PBEsol on HSE06 geometries run on monoclinic zirconium(IV) oxide (No. 14), hydrogen-niobium pair (H_i–Nb_Zr), defect charge +1, electron spin 1/2, point symmetry ~C1 finished: net spin on all the H atoms = 0.02 electrons, net spin on all the Nb atoms = 0.66 electrons, net spin on all the O atoms = 0.22 electrons, net spin on all the Zr atoms = 0.10 electrons
rev-vdW-DF2 run on pristine Ru(0001), band of the antisymmetric C-H stretch of CH3 bonded to N (10 modes per cell) at the reacting site after the step Ti(NMe2)4 → Ti(NMe2)3* + NMe2*, supercell cross-section 1.0 nm² (remark: the product may have lower forms) finished: mean length of the stretching bonds = 1.109 Å
r2SCAN run on baddeleyite-type hafnium(IV) oxide, lithium-carbon pair (Li_i–C_O), charge +1, on the O site with 4 Hf at 2.14 to 2.25 Å, atom: Hf with 6 O at 2.05 to 2.28 Å, 1 C at 2.13 Å and 1 Li at 2.81 Å, 2.1 Å from the defect finished: Bader charge of Hf (ground state) = 2.51 e, change in the Bader charge of Hf (from the perfect crystal) = -0.14 e
r2SCAN run on tantalum(III) nitride (No. 187), Ge impurity, chemical potentials bounded by the elemental phases or spontaneous vacancy formation, competing compounds not considered (remark: this method missed its lab check; may not be converged with the cell's size; this route is in doubt) finished: equilibrium activation energy of diffusion by N vacancies, from its most stable site (Ta-rich) = 6.71 eV, equilibrium activation energy of diffusion by N vacancies, from its most stable site (N-rich) = 14.19 eV
rev-vdW-DF2 run on CH2CHCHCH2-precovered Mo(110) (1.8 CH2CHCHCH2 per nm²) with adsorbed CH3OH, cell cross-section 1.12 nm^2 (remark: this method missed its lab check on clean surfaces; the layer has a lower arrangement that the search missed) finished: adsorption energy (negative if bound) = -0.72 eV, change in adsorption energy from the clean surface (positive if weaker) = 0.12 eV
RPBE ΔSCF on r2SCAN+rVV10 geometries run on bare Co(0001), C atom (bonded to H and 2 N; C-N 1.32 to 1.34 Å) of intact adsorbed 1,2,4-triazole, coverage 1.19 per nm² (remark: its lab check passed, but had no case like this; a charge-transfer final state, so the main line may lie higher) finished: core-level C 1s binding energy (from the Fermi level, calibrated to one measured line) = 286.22 eV
r2SCAN ΔSCF run on a-In2O3, In atom (neighbours O at 2.16, 2.20, 2.20, 2.20 and 2.21 Å; H at 1.90 Å; nearest metal In at 3.10 Å; 1.9 Å from the defect) at an O vacancy holding one H (charge +1; as H on metal; the missing O was bonded to 4 In; nearest metals In at 2.0 Å, In at 2.1 Å, In at 2.2 Å, In at 2.9 Å and In at 3.5 Å) (remark: not checked against measurements; a learned potential made the glass; without the cell's charged background, about 0.2 eV higher per unit of positive charge) finished: core-level In 3d binding-energy shift (relative to its element's mean in the defect-free film) = 0.13 eV
r2SCAN with HSE06 band edges run on cubic perovskite strontium titanium trioxide, calcium dopant on a strontium site (CaSr) (remark: the carriers may be the host's own; a charge may not be stable; the host's gap is unsure; the carriers probably lie mostly on the host's atoms) finished: transition level above valence band (+2/0) = 0.48 eV, transition level below conduction band (+2/0) = 2.85 eV
ωB97X-D3(BJ) run on the gas-phase protolysis Sc(Me-amd)Cp2 + HCl → ScCp2Cl + HMe-amd, HMe-amd: N,N'-dimethylacetamidine, Me-amd: N,N'-dimethylacetamidinate finished: reaction entropy at 298 K and 1 bar = 42.4 J/(mol K), zero-point contribution to the reaction enthalpy = 15.5 kJ/mol
DD-PBE0 on r2SCAN geometries run on an extra Ca atom in amorphous La2O3, charge +2, mean over cells (remark: not checked against measurements; a learned potential made the glass; a lower path may be missing) finished: barrier to migrate 10 Å from its lowest site = 4.47 eV
rev-vdW-DF2//r2SCAN+rVV10 run on initially clean Si(100)-p(2×2) with buckled dimers after adsorption of 10.2 I atoms per nm², 1.18 nm^2 surface supercell (remark: a rebuilt layer, which a real surface needn't reach; r2SCAN+rVV10 missed its lab check on level shifts) finished: shift of the vacuum level from the unmodified surface (against the potential deep in the slab) = 0.25 eV
RPBE on rescaled r2SCAN geometries run on Al-Ir compound Al3Ir (No. 194), unsupported nanowire of diameter 1.6 nm with its axis along [2-1-10], made, periodic Al42Ir14 cell of 56 atoms, current parallel to the wire, at 300 K (remark: not checked against measurements; partly reconstructed from the ideal cut; a slightly lower magnetic state may exist) finished: ballistic conductance (Fermi level shifted by -0.2 eV) = 8.87 G₀, ballistic conductance (Fermi level shifted by -0.1 eV) = 7.81 G₀, ballistic conductance (Fermi level shifted by +0.1 eV) = 7.67 G₀, ballistic conductance (Fermi level shifted by +0.2 eV) = 8.96 G₀
LAK on r2SCAN geometries run on amorphous indium zinc oxide with an atomic In:Zn ratio of 2:1, Zn atom (neighbours O at 2.11, 2.12, 2.15 and 2.25 Å; H at 1.64 Å; nearest metal Zn at 3.14 Å; 1.64 Å from the defect) at interstitial H (charge -1; as H on metal; nearest metals Zn at 1.6 Å, Zn at 2.4 Å, In at 2.7 Å, In at 3.3 Å and In at 3.4 Å) (remark: such values missed their lab check; a learned potential made the glass; usually not the lowest form at this charge) finished: quadrupole coupling C_Q of ⁶⁷Zn = -20.4 MHz, field-gradient asymmetry η = 0.71
optB86b-vdW run on monolayer WSe2 sandwiched between two MoSe2 monolayers in AbA BcB CaC registry (lettered from the bottom), stacking notation starts at the bottom, capitals mark anions, common in-plane lattice imposed on the layers (remark: not checked against measurements; sensitive to the choice of valence shells) finished: interlayer binding energy (per interface) = 24.79 meV/Å²
r2SCAN+rVV10 with HSE06 band edges run on In4AsP3 (P-43m), interstitial Pt, an ordered alloy (remark: a lower state may be missing; spin-orbit coupling matters here, and is left out; less sure for a partly filled d or f shell) finished: transition level above valence band (+1/0) = 0.35 eV, transition level below conduction band (+1/0) = 0.79 eV
B2GP-PLYP-D3(BJ)//ωB97X-D3(BJ) run on gas-phase dissociative electron attachment e⁻ + In(NH2)(NHtBu)2 → In(NHtBu)2 + NH2⁻ (remark: not checked against measurements) finished: thermochemical threshold energy at 0 K = 2.34 eV
RPBE//rev-vdW-DF2 run on AlI(CH3CH(CH2)CH3)2 adsorbed on the Al-terminated (110) surface of D0₂₃ ZrAl3 (remark: the same calculation in rev-vdW-DF2 missed its lab check; some starts fell apart, so it may be short-lived) finished: adsorption energy (negative if bound) = -0.24 eV, formation energy (against Al(s), CH4(g), HI(g) and H2(g)) = 5.10 eV
ωB97X-D3(BJ) run on gas-phase MoOF4 + Al(C2H5)3 ligand-exchange product complex before dissociation into MoO(C2H5)F3 and Al(C2H5)2F, 2S+1 = 1 finished: entropy at 298 K and 1 bar relative to the separated reactants = -186.5 J/(mol K), F-Al distance (additional bond between the two reactants) = 1.84 Å, F-Al Mayer bond order (additional bond between the two reactants) = 0.52, total Hirshfeld charge on the first reactant's atoms = -0.11 e
RPBE ΔSCF on r2SCAN+rVV10 geometries run on bare W(110) surface, C atom (in C4H12N2Ti; bonded to 3 H and N; one of 4 alike) of the adsorbed product of the step Ti(NMe2)3* → Ti(NMe2)2* + NMe2* (earlier: Ti(NMe2)4 dissociates at its bond to NMe2), at a coverage of 0.88/nm² (remark: not checked against measurements; the product may have lower forms) finished: core-level C 1s binding-energy shift (relative to C bonded to 3 H and N in gaseous Ti(NMe2)4, a mean over 8 such atoms, after adding the adsorbate-free surface's work function) = -0.60 eV
CCSD(T)//ωB97X-D3(BJ) run on the gas-phase ion-pair formation e⁻ + TaFCl4 → TaCl4⁺ + F⁻ + e⁻ (remark: not checked against measurements) finished: thermochemical threshold energy at 0 K = 9.15 eV
rev-vdW-DF2 run on α-cristobalite SiO2(101) with 4.9 single silanols per nm², band of the bend of OH bonded to Si (mixed with the Si-O stretch of OH bonded to Si; motion of the slab's own bonds; one mode per cell) at the reacting site before the step O-SiMe3* + SiH2Cl2 → O-SiH2Cl* + SiMe3Cl (earlier: SiMe3(NMe2) binds at O-H and loses NMe2 as HNMe2), 1.6 nm² cell (remark: not checked against measurements) finished: infrared intensity (per cell, field normal to the surface) = 4.7 km/mol
BEEF-vdW on rev-vdW-DF2 geometries run on bare WC(0001), ending in W, ordered monolayer of the carboxylic acid C13H26O2 (R-COOH → RCOO* + ½ H2, R = dodecyl), 5.47 molecules per nm², 2 per cell (remark: not checked against measurements; a carboxylate has bent over, and binds through its carbon too) finished: reaction energy per molecule (from the uncoated surface and the gas, negative if favourable) = -2.09 eV
LC-ωPBE-D3(BJ)/SMD//B3LYP-D4 run on the aqueous cleavage of the Ti-O bond of Ti(OH)3-OTi(OH)3 (a cluster model of TiO2) by HF2⁻, 4 further explicit waters, etchant at 1 mol/L, a path on which the metal first binds the new group (remark: this method missed its lab check; includes the metal's uptake of water; the metal may hold too few waters; forms with a further bridge, which can be much lower, were left out) finished: Gibbs energy of the reactant complex relative to the separated reactants (25 °C) = -1.4 kJ/mol, Gibbs energy of the first transition state relative to the separated reactants (Ti-F forms, 25 °C) = 3.8 kJ/mol, Gibbs energy of the first intermediate relative to the separated reactants (with the bond whole and a new group other than water on the metal, 25 °C) = -31.3 kJ/mol, Gibbs energy of the second transition state relative to the separated reactants (Ti-F forms, 25 °C) = -12.5 kJ/mol, Gibbs energy of the second intermediate relative to the separated reactants (with the bond whole and a new group other than water on the metal, 25 °C) = -53.8 kJ/mol, Gibbs energy of the third transition state relative to the separated reactants (Ti-O breaks, 25 °C) = -18.3 kJ/mol
r2SCAN run on amorphous indium gallium oxide with an atomic In:Ga ratio of 2:1, In atom (with a share of the trapped electrons; neighbours O at 2.12, 2.21 and 2.28 Å; nearest metal In at 3.28 Å; 3.05 Å from the defect) at an O vacancy holding one H (charge -1; as H on metal; the missing O was bonded to 2 In and 1 Ga; nearest metals Ga at 1.9 Å, In at 2.2 Å, In at 2.3 Å, In at 3.0 Å and In at 3.6 Å) (remark: a learned potential made the glass; it may ionize in a larger cell; metals trap two of the electrons, and in HSE06 such forms are almost never as stable as charge +1; includes a lasting rearrangement of the glass) finished: gain of s electrons in the atom's sphere (relative to the same atom without the defect) = 0.29